AlGaBaO4 (C2) | DFT-r2SCAN | specific heat cv at 298 K 0.436 J g⁻¹ K⁻¹
CaLaPS (R3m) | r²SCAN+rVV10 | specific heat cv at 298 K 0.384 J g⁻¹ K⁻¹
RbLiCrO4 (P31c) | DFT-r2SCAN | specific heat cv at 298 K 0.621 J g⁻¹ K⁻¹
BaZn2P2O8 (P21/c) | DFT-r2SCAN | specific heat cv at 298 K 0.486 J g⁻¹ K⁻¹